First-principles data

Within rev-vdW-DF2, a neutral S vacancy (V(S)) (5-fold site) in CdLiRbS2 (C2/m) (relative to the pure elements, supercell of 30 atoms) (remark: doubtful: it includes the strain energy of another functional's geometry) is found to have a formation energy of 3.04 eV. Within r2SCAN, a neutral Te-on-Cd antisite defect (Te(Cd)) (site 1 of 4) in Zn3Cd4SeTe6 (R3m) (relative to the pure elements, supercell of 42 atoms) is found to have a formation energy of 2.63 eV. Within WC, a neutral Te vacancy (5-fold site) in CsLaCdTe3 (Cmcm) (36-atom cell, from the pure elements) (remark: doubtful: it includes the strain energy of another functional's geometry) is found to have a formation energy of 2.39 eV. The neutral H interstitial (H(i)) in Y4N2STe2 (C2/m) (relative to the pure elements, supercell of 27 atoms) was studied in r2SCAN, where its formation energy equals 0.35 eV.